Simulation summary

FeYKCl₆ (#5)
functional: r²SCAN+U+rVV10
effective density of valence states at 300 K: 5e+20 per cm³
distance to the next valence band of its spin: 1.36 eV
distance to the valence top of the other spin: 0.84 eV

calcium indate (#227)
functional: r2SCAN meta-GGA
elastic constant (C11): 167 GPa
elastic constant (C12): 121 GPa
elastic constant (C44): 61.3 GPa